{"formula": "monoclinic HfO2", "case": "Mn on the Hf site, -2 charge state with 5 unpaired e⁻", "xc": "r2SCAN meta-GGA", "separation between manganese and its 4th closest neighboring oxygen atom [Å]": 2.23, "bond-stretching force constant k between Mn and its 4th closest O atom [eV/Å²]": 1.0, "separation between manganese and its 5th closest neighboring oxygen atom [Å]": 2.31, "bond-stretching force constant k between Mn and its 5th closest O atom [eV/Å²]": -0.2, "separation between manganese and its 6th closest neighboring oxygen atom [Å]": 2.33, "bond-stretching force constant k between Mn and its 6th closest O atom [eV/Å²]": -0.1}